Task: estimate the PBEsol result for PdSe in P4$_2$/m, no. 84 (after r2SCAN structural relaxation) (remark: its Fermi surface is small, so slight doping could change this greatly; it has a gap, or nearly one, in some functional, so may be no metal).
Answer: product ρλ of resistivity and mean free path (constant mean free path, along a) 269 ×10⁻¹⁶ Ω m², product ρλ of resistivity and mean free path (constant mean free path, along c) 244 ×10⁻¹⁶ Ω m² and product ρλ of resistivity and mean free path (constant mean free path, from the conductivity's mean over directions) 260 ×10⁻¹⁶ Ω m²

Task: estimate the PBEsol result for YCuAs$_2$ in P4/nmm, no. 129 (after r2SCAN structural relaxation).
Answer: product ρλ of resistivity and mean free path (constant mean free path, along a) 13.7 ×10⁻¹⁶ Ω m², product ρλ of resistivity and mean free path (constant mean free path, along c) 204 ×10⁻¹⁶ Ω m² and product ρλ of resistivity and mean free path (constant mean free path, from the conductivity's mean over directions) 19.9 ×10⁻¹⁶ Ω m²

Task: estimate the HSE06 result for LaNi$_2$Si in R-3m, no. 166 (after r2SCAN structural relaxation).
Answer: product ρλ of resistivity and mean free path (constant mean free path, along a) 9.25 ×10⁻¹⁶ Ω m², product ρλ of resistivity and mean free path (constant mean free path, along c) 25.5 ×10⁻¹⁶ Ω m² and product ρλ of resistivity and mean free path (constant mean free path, from the conductivity's mean over directions) 11.7 ×10⁻¹⁶ Ω m²

Q: What does PBEsol give for potarite (PdHg) in P4/mmm (r2SCAN structure)?
A: The product ρλ of resistivity and mean free path (constant mean free path, along a) is 15.1 ×10⁻¹⁶ Ω m², the product ρλ of resistivity and mean free path (constant mean free path, along c) is 9.25 ×10⁻¹⁶ Ω m² and the product ρλ of resistivity and mean free path (constant mean free path, from the conductivity's mean over directions) is 12.5 ×10⁻¹⁶ Ω m².

Task: estimate the HSE06 result for Li$_2$IrIn in F-43m, no. 216 (after r2SCAN structural relaxation).
Answer: product ρλ of resistivity and mean free path (constant mean free path) 11.3 ×10⁻¹⁶ Ω m²

Task: estimate the LAK result for hexagonal Laves phase ScOs$_2$ (remark: not checked against measurements).
Answer: product ρλ of resistivity and mean free path (constant mean free path, along a) 17.6 ×10⁻¹⁶ Ω m², product ρλ of resistivity and mean free path (constant mean free path, along c) 6.23 ×10⁻¹⁶ Ω m² and product ρλ of resistivity and mean free path (constant mean free path, averaged over directions) 10.9 ×10⁻¹⁶ Ω m²

Q: What does PBEsol give for Ca$_2$MgPt$_2$ in Immm, no. 71 (r2SCAN-relaxed structure, a < b < c)?
A: The product ρλ of resistivity and mean free path (constant mean free path, along a) is 13.3 ×10⁻¹⁶ Ω m², the product ρλ of resistivity and mean free path (constant mean free path, along b) is 12.9 ×10⁻¹⁶ Ω m², the product ρλ of resistivity and mean free path (constant mean free path, along c) is 20.3 ×10⁻¹⁶ Ω m² and the product ρλ of resistivity and mean free path (constant mean free path, from the conductivity's mean over directions) is 14.9 ×10⁻¹⁶ Ω m².

Task: estimate the r²SCAN result for Y3Zn11 in Immm (r2SCAN structure, axes a < b < c).
Answer: product ρλ of resistivity and mean free path (constant mean free path, along a) 11.5 ×10⁻¹⁶ Ω m², product ρλ of resistivity and mean free path (constant mean free path, along b) 21.1 ×10⁻¹⁶ Ω m², product ρλ of resistivity and mean free path (constant mean free path, along c) 18.8 ×10⁻¹⁶ Ω m² and product ρλ of resistivity and mean free path (constant mean free path, from the conductivity's mean over directions) 16.0 ×10⁻¹⁶ Ω m²